First-principles data

With HSE06 ΔSCF on r2SCAN geometries, we obtain for As on Ge's site next to In on Ge's site in diamond-cubic Ge [Fd-3m] (at the measured lattice, charge 0, atom: Ge with 3 Ge at 2.42 to 2.43 Å and 1 In at 2.55 Å, 2.6 Å from the defect) (remark: such values missed their lab check; one k-point can split like atoms by about 0.3 eV) a Ge 2p binding energy shift with respect to the pristine bulk of -0.39 eV.
Calculations on the aqueous half-reaction [As(HPO4)(OH)4]⁻ + 2 e⁻ ⇌ [AsO(PO4)(OH)]³⁻ + 2 H2O (ligand, in any protonation state: phosphate) with LC-ωPBE-D3(BJ)/SMD//B3LYP-D4 with no outer waters and a literature proton hydration energy (remark: the same calculation in ωB97M-V/SMD missed its lab check; the method's mean absolute error on like measurements is 0.44 V) yield a standard reduction potential vs. SHE of -0.31 V.
Calculations on an ordered monolayer of the alcohol C10H5F17O (R-OH → RO* + ½ H2, R = 1H,1H,2H,2H-perfluorodecyl) on pristine Ag(111) (molecules packed at 2.32 per nm², 1 to a cell) with rev-vdW-DF2 (remark: this kind of calculation missed its lab check) yield a monolayer height, measured from the uncoated surface's highest atom to the molecules' highest atom with H omitted of 10.4 Å.
With r2SCAN+rVV10, we obtain for the removal of one surface atom as AlCl3(g) on AlN(10-10) (one NH2 per top Al, one H per top N) after HCl adsorption of 8.6 nm⁻² (cell area 0.93 nm²) (remark: not checked against measurements; a rebuilt layer, which a real surface needn't reach; an upper bound) a ΔE_removal at the most favorable site found, with any ligands drawn from the surface of 3.92 eV.
With DFT-HSE06, we obtain for Tc on Zr's site in monoclinic ZrO2 [P21/c] (net spin 1 μB at charge -2 and 2 μB at charge -3) (remark: the spin is unsure; a lower electronic state was found; one charge is never the lowest (negative U); from an extrapolated curve; such values missed their lab check) a relaxation energy in charge state -3, from the equilibrium geometry of charge state -2 of 2.24 eV.
With r2SCAN+rVV10, we obtain for a C atom (bonded to 2 H, N and C; 3.3 Å above the adsorbate-free surface's top heavy atom; one of 2 alike) of intact adsorbed Ta(NtBu)(NEt2)3 on bare (0001) surface of α-Al2O3 (adsorbed at a surface density of 0.73 × 10¹⁴ per cm²) (remark: partly dissociated, with a bond stretched by over 18%) a minimum C–H bond length of 1.09 Å, a longest C-H bond distance of 1.10 Å, an internuclear distance of the carbon-nitrogen bond of 1.48 Å and a C-C bond distance of 1.53 Å.
Calculations on gaseous NbMe5 (name: pentamethylniobium) with binary-encounter-Bethe (BEB) theory on G0W0 levels//ωB97X-D3(BJ) (remark: not checked against measurements) yield a maximum of the total ionization cross section σ_ion(E) for electron collisions of 23.3 Å² and an electron kinetic energy at the ionisation cross-section peak (E_peak) of 68 eV.
Calculations on NiAl3 [No. 62] (Fe3C-type structure (c < a < b), uniaxial tension along [010]) with DFT-r2SCAN yield a transverse strain ε⊥ orthogonal to [100] and the load under an applied tensile strain of 1% of -0.2 %, a transverse strain ε⊥ orthogonal to [100] and the load under an applied tensile strain of 2.5% of -0.4 %, a transverse strain ε⊥ orthogonal to [100] and the load under an applied tensile strain of 5% of -0.5 %, a transverse strain ε⊥ orthogonal to [100] and the load under an applied tensile strain of 7.5% of -0.2 % and a transverse strain ε⊥ orthogonal to [100] and the load under an applied tensile strain of 10% of 0.3 %.
With rev-vdW-DF2, we obtain for PH3 adsorbed on Al/Cu-terminated θ-CuAl2 (101) slab a closest P(ads)–Cu(surf) contact of 2.27 Å and a longest phosphorus-hydrogen bond length in the adsorbate of 1.43 Å.
Calculations on a Sn atom (in ClSn; bonded to Cl, and to 3 Ir of the surface) of reacted SnCl4 (split into ClSn (on Ir) and 3 × Cl (on Ir)) on (2×2) phase of fcc-site O on Ir(111) at 1/4 ML coverage (adsorbed at a surface density of 0.98 × 10¹⁴ per cm²) with PBEsol ΔSCF on r2SCAN+rVV10 geometries (remark: its lab check passed, but had no case like this; its calibration, in a metal, may not carry over; other products may be lower) yield a BE(Sn 3d5/2) relative to the Fermi edge with single-line experimental calibration of 485.51 eV.
Calculations on the band of the C-O stretch of CO bonded to Ru (mixed with the C-O stretch of CO bonded to Al; the higher in wavenumber of 2 such; one mode per cell) at the reacting site after the step Ru(dmbd)(CO)3 → Ru(dmbd)(CO)2* + CO* (dmbd = 2,3-dimethylbutadiene) on bare Al(111) surface (simulation cell of 1.1 nm²) with rev-vdW-DF2 (remark: the product may have lower forms) yield an average bond length for the stretching mode of 1.166 Å.
With DD-r2SCAN + one-dimensional multiphonon theory with HSE06 coupling, we obtain for Y on Ge's site in rutile GeO2 [P42/mnm] (net spin 1 μB at charge 0 and 0 μB at charge -1) (remark: the carrier changes its orbital on the way; from an extrapolated curve; near or past the s-wave limit, so it only shows fast capture; such values missed their lab check badly, and real capture can be far faster) a hole capture cross-section σp at 300 K via direct multiphonon emission, defect charge q = -1 before capture of 1.2e-12 cm².
With DFT-r2SCAN, we obtain for an H interstitial in amorphous In-Ga-Sn-Zn-O with atomic ratio In:Ga:Sn:Zn = 2:1:1:2 (averaged across sites) (remark: a learned potential made the glass; not checked against measurements; leaves out levels buried in the valence band, so may be too shallow; some of its traps are shallow in r2SCAN, and may ionise in a larger cell) an occupied KS defect state energy referenced to the conduction-band minimum in the -1 charge state, as OH beside two trapped electrons of -0.18 eV.
Calculations on cubic BN (F-43m) with Se on 1.56% of the N sites (1.3×10²¹ cm⁻³) (periodic array of neutral dopants, at the undoped r2SCAN lattice, no spin-orbit coupling) with TASK on r2SCAN geometries (remark: not checked against measurements) yield a VBM shift upon doping, with host-core alignment of 0.093 eV, an unfolded spectral weight of the valence band maximum of 92 %, an atom-projected weight of Se at the valence band edge EV of 6.1 %, a ΔEC on doping (host-core aligned) of -0.149 eV, an unfolded weight at the conduction band edge Ec of 99 % and a CBM weight on Se of 3.6 %.
Calculations on a Zn atom (bonded to 4 O; 3.85 Å from the defect) at interstitial H (charge -1; as H on metal; nearest metals Zn at 1.6 Å, Zn at 1.7 Å, Zn at 2.8 Å, Zn at 3.1 Å and Zn at 3.2 Å) in a-InZnO (In:Zn = 1:3) with DFT-r2SCAN (remark: such values missed their lab check; a learned potential made the glass; usually not the lowest form at this charge; includes a lasting rearrangement of the glass; the sign means little, as η is near 1) yield a ⁶⁷Zn NQCC (C_Q) of 14.6 MHz and an asymmetry parameter η of the electric field gradient tensor of 0.92.
With rev-vdW-DF2, we obtain for SiH3CH3 adsorbed on Si-terminated CoSi2(111) precovered with 3.6 CO per nm² (1.12 nm² cell) a total net Bader charge summed over the adsorbate atoms of 0.00 e, a work function shift upon adsorption of -0.19 eV and a highest-frequency harmonic mode of the adsorbate of 3030 1/cm.